First-principles data

C10H10Br4Cl2CuN2 (C2/c) by r²SCAN+rVV10 → average N Bader charge -1.36 e, average H Bader charge 0.23 e, average Cu Bader charge 0.78 e, average C Bader charge 0.24 e, average Br Bader charge -0.59 e, average Cl Bader charge -0.18 e
VCoO4 (C2/m) by r²SCAN+U → average Co Bader charge 1.59 e, average V Bader charge 2.34 e, average O Bader charge -0.98 e
PtPu2 (Pnma) by DFT-r2SCAN → average Pu Bader charge 0.94 e, average Pt Bader charge -1.89 e
WMoTe4 (Cmm2) by r²SCAN+rVV10 → average W Bader charge 0.73 e, average Mo Bader charge 0.68 e, average Te Bader charge -0.35 e
Mn2TaZr (P4/mmm) by DFT-r2SCAN → average Zr Bader charge 1.18 e, average Ta Bader charge 0.64 e, average Mn Bader charge -0.91 e
C9H6CoN8O2 (C2) by r²SCAN+rVV10 → average Co Bader charge 1.45 e, average C Bader charge 1.00 e, average O Bader charge -0.62 e, average N Bader charge -1.25 e, average H Bader charge 0.14 e
GaY4S2 (Cmcm) by DFT-r2SCAN → average Y Bader charge 1.49 e, average Ga Bader charge -2.25 e, average S Bader charge -1.78 e
Ru3MoNb6 (P21/m) by DFT-r2SCAN → average Nb Bader charge 0.72 e, average Mo Bader charge -0.63 e, average Ru Bader charge -1.24 e
GaIr5Zr2 (Pbam) by DFT-r2SCAN → average Zr Bader charge 1.84 e, average Ir Bader charge -0.84 e, average Ga Bader charge 0.49 e
FeMn5Ti6 (Immm) by DFT-r2SCAN → average Ti Bader charge 1.12 e, average Mn Bader charge -1.07 e, average Fe Bader charge -1.35 e
SrGe2Br6 (P21/c) by r²SCAN+rVV10 → average Sr Bader charge 1.59 e, average Ge Bader charge 1.01 e, average Br Bader charge -0.60 e
Hf9Mo4Si (P63/mmc) by DFT-r2SCAN → average Hf Bader charge 0.86 e, average Mo Bader charge -1.36 e, average Si Bader charge -2.27 e